Computed values

Formula & Case & Functional & Remark & Result \\
\hline
aqueous reaction H2O + C6H10O3Si2 (SMILES O[Si](O)(O[SiH3])c1ccccc1) → SiH3(OH) + C6H8O3Si (SMILES O[Si](O)(O)c1ccccc1) & un-ionized molecules at 1 M in pure water, without explicit solvation & PBE0-D3(BJ)/SMD//B3LYP-D4 & checked against only a few measurements & Gibbs free energy of reaction at 25 °C 6.5 kJ mol⁻¹ \\
the aqueous reaction H2O2 + SiF(OH)2(NHSiH3) → SiH3(NH2) + SiF(OH)2(OOH) & undissociated molecules at 1 mol/L in pure water, no explicit solvent & ωB97M-V/SMD//B3LYP-D4 & checked against only a few measurements & Gibbs free energy of reaction at 25 °C -5.5 kJ mol⁻¹; electronic energy difference ΔE_el (products minus reactants) -1.5 kJ mol⁻¹ \\
aqueous reaction Si(NH2)3(OSi(OH)3) + H3PO4 → Si(OH)(NH2)3 + Si(OH)3(OP(O)(OH)2) & un-ionized molecules at 1 M in pure water, without explicit solvation & ωB97M-V/C-PCM//B3LYP-D4 & checked against only a few measurements & Gibbs free energy of reaction at 25 °C 11.0 kJ mol⁻¹ \\
reaction of Si(OH)(CH₃)₂(OSiH₃) with H₂O₂ in water to give Si(OH)(CH₃)₂(OOH) and SiH₃(OH) & un-ionized molecules at 1 M in pure water, without explicit solvation & PBE0-D3(BJ)/SMD//B3LYP-D4 & checked against only a few measurements & Gibbs free energy of reaction at 25 °C 24.5 kJ mol⁻¹ \\
reaction of SiHF(SiH₃)₂ with HOCl in water to give HCl and SiF(OH)(SiH₃)₂ & un-ionized molecules at 1 M in pure water, without explicit solvation & ωB97M-V/C-PCM//B3LYP-D4 & checked against only a few measurements & Gibbs free energy of reaction at 25 °C -348.2 kJ mol⁻¹ \\
reaction of HF with SiF₃(SbH₂) in water to give SiF₄ and SbH₃ & un-ionized molecules at 1 M in pure water, without explicit solvation & DLPNO-CCSD(T)/CBS//B3LYP-D4 plus ωB97M-V/SMD solvation & checked against only a few measurements; the continuum hydrates HF too weakly & Gibbs free energy of reaction at 25 °C -99.7 kJ mol⁻¹ \\
the aqueous reaction H2O2 + Ta(O)(OH)2(NHTa(O)(OH)2) → Ta(O)(OH)2(NH2) + Ta(O)(OH)2(OOH) & undissociated molecules at 1 mol/L in pure water, no explicit solvent & ωB97M-V/SMD//B3LYP-D4 & checked against only a few measurements & Gibbs free energy of reaction at 25 °C -31.3 kJ mol⁻¹; electronic energy difference ΔE_el (products minus reactants) -25.1 kJ mol⁻¹ \\
aqueous reaction S(O)2(OH)(OOH) + H16OSi10 (SMILES O[SiH]1[SiH]2[SiH2][SiH]3[SiH2][SiH]([SiH2]2)[SiH2][SiH]1[SiH2]3) → H2SO4 + H16O2Si10 (SMILES O[SiH]1O[SiH]2[SiH2][SiH]3[SiH2][SiH]([SiH2]2)[SiH2][SiH]1[SiH2]3) & un-ionized molecules at 1 M in pure water, without explicit solvation & r²SCAN-D4/SMD//B3LYP-D4 & checked against only a few measurements & Gibbs free energy of reaction at 25 °C -502.3 kJ mol⁻¹ \\
reaction of HCl with Sn(OH)₃(OSnF₃) in water to give SnF₃Cl and Sn(OH)₄ & un-ionized molecules at 1 M in pure water, without explicit solvation & LC-ωPBE-D3(BJ)/SMD//B3LYP-D4 & checked against only a few measurements & Gibbs free energy of reaction at 25 °C -45.0 kJ mol⁻¹ \\
the aqueous reaction NH2OH + Si(OH)3(GeH3) → Si(OH)3(ONH2) + GeH4 & undissociated molecules at 1 mol/L in pure water, no explicit solvent & ωB97M-V/C-PCM//B3LYP-D4 & checked against only a few measurements & Gibbs free energy of reaction at 25 °C -98.8 kJ mol⁻¹ \\
reaction of H₂O₂ with Si(OH)₃(SbH₂) in water to give H₂O and Si(OH)₃(OSbH₂) & un-ionized molecules at 1 M in pure water, without explicit solvation & r²SCAN-D4/SMD//B3LYP-D4 & checked against only a few measurements & Gibbs free energy of reaction at 25 °C -425.9 kJ mol⁻¹ \\
reaction of Br₂ with GeH₂(SiH₃)₂ in water to give SiH₃Br and GeH₂Br(SiH₃) & un-ionized molecules at 1 M in pure water, without explicit solvation & PBE0-D3(BJ)/SMD//B3LYP-D4 & checked against only a few measurements & Gibbs free energy of reaction at 25 °C -245.6 kJ mol⁻¹ \\
the aqueous reaction NH2OH + SiH(GeH3)3 → Si(GeH3)3(ONH2) + H2 & undissociated molecules at 1 mol/L in pure water, no explicit solvent & r²SCAN-D4/SMD//B3LYP-D4 & checked against only a few measurements & Gibbs free energy of reaction at 25 °C -36.9 kJ mol⁻¹ \\
aqueous reaction HOOCCOOH + Ti(OH)3(OTi(OH)3) → Ti(OH)3(OC(O)(C(O)(OH))) + Ti(OH)4 & un-ionized molecules at 1 M in pure water, without explicit solvation & LC-ωPBE-D3(BJ)/SMD//B3LYP-D4 & checked against only a few measurements & Gibbs free energy of reaction at 25 °C 7.5 kJ mol⁻¹ \\
the aqueous reaction HF + SiF3(C(SiH3)3) → SiF4 + SiH3(CH(SiH3)2) & undissociated molecules at 1 mol/L in pure water, no explicit solvent & PBE0-D3(BJ)/SMD//B3LYP-D4 & checked against only a few measurements; the continuum hydrates HF too weakly & Gibbs free energy of reaction at 25 °C -88.4 kJ mol⁻¹ \\
the aqueous reaction Si(CH3)2(OSiH3)(CH2CH3) + HF → SiF(CH3)2(CH2CH3) + SiH3(OH) & undissociated molecules at 1 mol/L in pure water, no explicit solvent & r²SCAN-D4/SMD//B3LYP-D4 & checked against only a few measurements; the continuum hydrates HF too weakly & Gibbs free energy of reaction at 25 °C -38.0 kJ mol⁻¹ \\
reaction of HCl with Si(OH)₃(OGeF₃) in water to give Si(OH)₄ and GeF₃Cl & un-ionized molecules at 1 M in pure water, without explicit solvation & ωB97M-V/SMD//B3LYP-D4 & checked against only a few measurements & Gibbs free energy of reaction at 25 °C -20.1 kJ mol⁻¹; electronic energy difference ΔE_el (products minus reactants) -16.6 kJ mol⁻¹ \\
reaction of H₂O₂ with GeH(GeH₃)(SiH₃)₂ in water to give H₂O and Ge(OH)(GeH₃)(SiH₃)₂ & un-ionized molecules at 1 M in pure water, without explicit solvation & LC-ωPBE-D3(BJ)/SMD//B3LYP-D4 & checked against only a few measurements & Gibbs free energy of reaction at 25 °C -343.7 kJ mol⁻¹ \\
the aqueous reaction H2O + SiH3(OH) → SiH2(OH)2 + H2 & undissociated molecules at 1 mol/L in pure water, no explicit solvent & r²SCAN-D4/SMD//B3LYP-D4 & checked against only a few measurements & Gibbs free energy of reaction at 25 °C -89.0 kJ mol⁻¹ \\
conversion of B(NH₂)₂(NHB(NH₂)₂) and H₂O into B(NH₂)₃ and B(OH)(NH₂)₂ in water & un-ionized molecules at 1 M in pure water, without explicit solvation & r²SCAN-D4/SMD//B3LYP-D4 & checked against only a few measurements & Gibbs free energy of reaction at 25 °C -47.7 kJ mol⁻¹ \\
reaction of HOCl with SiH(OH)(SiH₃)₂ in water to give HCl and SiH(OH)(SiH₃)(OSiH₃) & un-ionized molecules at 1 M in pure water, without explicit solvation & DLPNO-CCSD(T)/CBS//B3LYP-D4 plus ωB97M-V/SMD solvation & checked against only a few measurements & Gibbs free energy of reaction at 25 °C -446.0 kJ mol⁻¹ \\
reaction of HBr with Cd(OH)(TeH)(H₂O)₂ in water to give CdBr(OH)(H₂O)₂ and TeH₂ & un-ionized molecules at 1 M in pure water, without explicit solvation & LC-ωPBE-D3(BJ)/SMD//B3LYP-D4 & checked against only a few measurements & Gibbs free energy of reaction at 25 °C -32.7 kJ mol⁻¹ \\
reaction of NH₂OH with GeH₂(SiH₃)₂ in water to give GeH(ONH₂)(SiH₃)₂ and H₂ & un-ionized molecules at 1 M in pure water, without explicit solvation & LC-ωPBE-D3(BJ)/SMD//B3LYP-D4 & checked against only a few measurements & Gibbs free energy of reaction at 25 °C 21.0 kJ mol⁻¹ \\
reaction of Si(OH)(CH₃)(OSiH₃)₂ with H₂O₂ in water to give Si(OH)(OCH₃)(OSiH₃)₂ and H₂O & un-ionized molecules at 1 M in pure water, without explicit solvation & ωB97M-V/SMD//B3LYP-D4 & checked against only a few measurements & Gibbs free energy of reaction at 25 °C -322.2 kJ mol⁻¹; electronic energy difference ΔE_el (products minus reactants) -342.7 kJ mol⁻¹ \\